Calculated properties

compound & symmetry & system & method & remark & result \\
\hline
polar Pca2₁ orthorhombic ZrO2 & - & (101) film at -3% biaxial strain & r2SCAN+rVV10 & - & calculated density 6.243 g/cc; effective phonon frequency of the polar modes 323 cm^-1 \\
amorphous InGaZnO4 & - & O atom (bonded to 3 In and 1 Ga at 2.11 to 2.19 Å), defect-free, quenched sample 6 & r2SCAN with semicore states & such values missed their lab check; a learned potential made the glass & oxygen-17 quadrupolar coupling C_Q 1.45 MHz \\
SiOCH model surface of methylated a-SiO2 (2.8 Si-CH3/nm², 1.4 OH/nm²) & - & reaction O-H* + WCl5 → O-WCl4* + HCl, 1.45 nm² cell & optB88-vdW//r2SCAN+rVV10 & not checked against measurements; one patch of a glass that a learned potential made; the slab may have a lower form & energy of the adsorbed products relative to the separated reactants -0.73 eV; reaction energy from the separated reactants to the separated products -0.51 eV; product desorption energy 0.23 eV \\
(110) face of bare molybdenum & - & ordered monolayer of the phosphonic acid C4H11O3P (R-PO(OH)2 → RPO3* + H2, R = butyl), 4.77 molecules per nm², 1 per cell & BEEF-vdW on rev-vdW-DF2 geometries & not checked against measurements & monolayer formation energy per molecule from the uncoated substrate and the vapor (negative values favorable) -2.91 eV; bare-substrate work function 4.79 eV \\
a-Al2O3 with an OH site density of 7.2 sites/nm² & - & reaction O-H* + Ru(C6H6)(chd) → O-Ru(chd)(C6H6·H)* (Ru(C6H6)(chd) = (benzene)(1,3-cyclohexadiene)ruthenium), 1.11 nm² cell & HSE06-D3(BJ)//r2SCAN+rVV10 & not checked against measurements; one patch of a glass that a learned potential made; the slab has a lower form & E(adsorbed products) − E(separated reactants), with the surface annealed -0.14 eV \\
single He atom on a freestanding h-BN monolayer with one B vacancy & - & - & transition-state theory on rev-vdW-DF2 on r2SCAN+rVV10 geometries & not checked against measurements; rough, by a factor of ten or more; no tunnelling & per-pore rate of crossing the membrane barrier as log₁₀(r/s⁻¹), from the free gas at 25 °C and 1 bar -27.0; per-pore rate of crossing the membrane barrier as log₁₀(r/s⁻¹), from the free gas at 400 °C and 1 bar -8.2 \\
amorphous indium gallium zinc oxide (In:Ga:Zn = 1:1:2 in atomic ratio) with interstitial fluorine & - & at a site where it rests at charge -1 as a fluoride ion, with F bonded to Ga at 1.90 Å, In at 2.22 Å, Fermi level at the conduction band minimum, against ½F2 & HISS & a learned potential made the glass; not checked against measurements; one site in one model; includes a lasting rearrangement of the glass & energy required to form the defect in charge state -1 -3.56 eV \\
bare copper(111) & - & inhibitor layer of benzenethiol (bound by PhSH → C6H5S* + ½ H2), 1.48 nm² cell & RPBE//r2SCAN+rVV10 & r2SCAN+rVV10 missed its lab check on layers' densities and losses & stepwise reaction energy per added molecule for a coverage increase from 4 to 4.7 molecules/nm² 0.06 eV \\
4H-carborundum & - & pair made of a carbon interstitial and an interstitial oxygen atom, 4H polytype, charge +2, Cs symmetry, local vibrational mode: the 6th highest of 6 found about its light atoms, in a phonon gap & r2SCAN meta-GGA & its lab check passed, but had no case like this; further local modes may be missing & harmonic ¹⁶O → ¹⁸O isotope shift for the defect O atom -10.0 cm^-1; isotopic shift Δν in the harmonic approximation (³⁰Si relative to ²⁸Si at a site 1.74 Å from the O of the defect) -4.8 cm^-1 \\
cubic ruthenium monoaluminide & Pm-3m, No. 221 & surface step running in the [011] direction on the (100) facet with aluminum termination, unreconstructed, one layer high, from the vicinal (3 -1 1) surface with terraces 6.3 Å wide, lowest-energy edge termination in PBEsol at midway chemical potentials, whose least coordinated atom is Al with 6 neighbours, stoichiometric & DFT (PBEsol) & the same calculation in r2SCAN+rVV10 missed its lab check & ledge formation energy per edge repeat unit 1358 meV; ledge energy per unit length 322.5 meV/Å \\
atomic H adsorbed on Al-terminated θ-CuAl2(001) precovered with 13.7 O per nm² & - & 1.46 nm² cell & rev-vdW-DF2 & this method missed its lab check on clean surfaces; the surface itself rearranges; the layer rearranges into a lower form than its reference; the layer has a lower arrangement that the search missed; may include a further rebuilding of the surface & E_form (ref. H2(g)) -0.25 eV; adsorption energy penalty vs. the clean surface (positive = weaker binding) -0.16 eV \\
cyclo[CCH2CH2CHCHCH2CH2CH](ads) on Ir(111) & - & - & optB88-vdW//rev-vdW-DF2 & the same calculation in rev-vdW-DF2 missed its lab check & ΔEf [CH4(g)/H2(g) reference] 6.29 eV \\